Computed values

cubic gallium (Im-3m, cubic) | DFT-HSE06 | density of states within about 0.2 eV of the Fermi level: 0.340 states/eV per atom | mean Fermi velocity: 19.53 10⁵ m/s
orthorhombic hafnium niobium nickel germanide Hf2NbNi4Ge4 (Immm, orthorhombic) | HISS | density of states within about 0.4 eV of the Fermi level: 0.304 states/eV per atom
rhombohedral BFO (R3c, rhombohedral) | DFT-PBEsol (remark: not the ground state) | formation energy: -1.26 eV per atom
rhombohedral intermetallic ZrNb3Fe (R3m, rhombohedral) | DFT (LDA) | theoretical band gap: 0.00 eV